First-principles data

* Zn and Si co-doped wurtzite AlN (12.5% and 12.5% of cation sites, respectively), zero stress, one Al36Zn6Si6N48 special quasirandom structure (SQS): r2SCAN (remark: the same calculation in r2SCAN+rVV10 missed its lab check) ε∞ (E ⊥ c) 4.39, high-frequency dielectric constant parallel to the c axis 4.59
* wurtzite AlN with Ca on 8.33% of the cation sites and Ta on 4.17% of the cation sites, stress-free, one quasi-random Al42Ca4Ta2N48 cell: r2SCAN (remark: the same calculation in r2SCAN+rVV10 missed its lab check) ε∞ (E ⊥ c) 4.48, high-frequency dielectric constant parallel to the c axis 4.68
* wurtzite GaN with 33.3% La on the cation sublattice, (0001) film, in-plane biaxial strain -3%, a single quasi-random Ga32La16N48 configuration: r²SCAN+rVV10 (remark: this method missed its lab check) ε∞ (E ⊥ c) 6.83, high-frequency dielectric constant parallel to the c axis 7.05
* Ca and Ti co-doped wurtzite GaN (8.33% and 8.33% of cation sites, respectively), zero stress, one Ga40Ca4Ti4N48 special quasirandom structure (SQS): LDA (remark: the same calculation in r2SCAN+rVV10 missed its lab check) ε∞ (E ⊥ c) 6.16, high-frequency dielectric constant parallel to the c axis 6.43
* Mg and Zr co-doped wurtzite AlN (16.7% and 16.7% of cation sites, respectively), (0001) film, in-plane biaxial strain +1%, a single quasi-random Al32Mg8Zr8N48 configuration: PBEsol (remark: the same calculation in r2SCAN+rVV10 missed its lab check) ε∞ (E ⊥ c) 5.41, high-frequency dielectric constant parallel to the c axis 5.70
* wurtzite Zn0.67Mg0.33O with Be on 16.7% of the cation sites, stress-free, one quasi-random Zn24Mg16Be8O48 cell: HSE06 (remark: the same calculation in r2SCAN+rVV10 missed its lab check) ε∞ (E ⊥ c) 3.24, high-frequency dielectric constant parallel to the c axis 3.30
* wurtzite GaN with Sc on 41.7% of the cation sites, with the dopants confined to every second basal plane, stress-free, Ga28Sc20N48 cell: r2SCAN (remark: the same calculation in r2SCAN+rVV10 missed its lab check) ε∞ (E ⊥ c) 5.98, high-frequency dielectric constant parallel to the c axis 5.87
* wurtzite AlN doped with Sc (25% of all cation sites), with the dopants restricted to alternating c-planes, σ = 0, Al36Sc12N48 supercell: HSE06 (remark: the same calculation in r2SCAN+rVV10 missed its lab check) ε∞ (E ⊥ c) 4.64, high-frequency dielectric constant parallel to the c axis 4.74
* wurtzite Al0.67Sc0.33N with 4.17% Zn on the cation sublattice and 4.17% O on the anion sublattice, zero stress, one Al30Sc16Zn2N46O2 special quasirandom structure (SQS): r2SCAN (remark: the same calculation in r2SCAN+rVV10 missed its lab check) ε∞ (E ⊥ c) 4.95, high-frequency dielectric constant parallel to the c axis 5.23
* wurtzite AlN with 33.3% Sc on the cation sublattice, (0001) film, in-plane biaxial strain 0%, a single quasi-random Al32Sc16N48 configuration: r²SCAN+rVV10 (remark: this method missed its lab check) ε∞ (E ⊥ c) 4.97, high-frequency dielectric constant parallel to the c axis 5.21
* wurtzite Ga0.75Sc0.25N with 8.33% Al on the cation sublattice, zero stress, one Ga32Sc12Al4N48 special quasirandom structure (SQS): HSE06 (remark: the same calculation in r2SCAN+rVV10 missed its lab check) ε∞ (E ⊥ c) 5.22, high-frequency dielectric constant parallel to the c axis 5.36
* wurtzite GaN with 25% Sc on the cation sublattice, zero stress, one Ga36Sc12N48 special quasirandom structure (SQS): LDA (remark: the same calculation in r2SCAN+rVV10 missed its lab check) ε∞ (E ⊥ c) 6.04, high-frequency dielectric constant parallel to the c axis 6.23
* wurtzite GaN with Sc on 41.7% of the cation sites, stress-free, one quasi-random Ga28Sc20N48 cell: r²SCAN+rVV10 (remark: this method missed its lab check) ε∞ (E ⊥ c) 5.82, high-frequency dielectric constant parallel to the c axis 6.01
* wurtzite Al0.67Sc0.33N with 16.7% Gd on the cation sublattice, zero stress, one Al24Sc16Gd8N48 special quasirandom structure (SQS): r²SCAN+rVV10 (remark: this method missed its lab check) ε∞ (E ⊥ c) 5.53, high-frequency dielectric constant parallel to the c axis 5.70
* wurtzite AlN with 16.7% B on the cation sublattice, (0001) film, in-plane biaxial strain -2%, a single quasi-random Al40B8N48 configuration: LDA (remark: the same calculation in r2SCAN+rVV10 missed its lab check) ε∞ (E ⊥ c) 4.55, high-frequency dielectric constant parallel to the c axis 4.83
* wurtzite AlN with Ca on 8.33% of the cation sites and Hf on 8.33% of the cation sites, (0001) film at +2% biaxial strain, one quasi-random Al40Ca4Hf4N48 cell: LDA (remark: the same calculation in r2SCAN+rVV10 missed its lab check) ε∞ (E ⊥ c) 4.98, high-frequency dielectric constant parallel to the c axis 5.25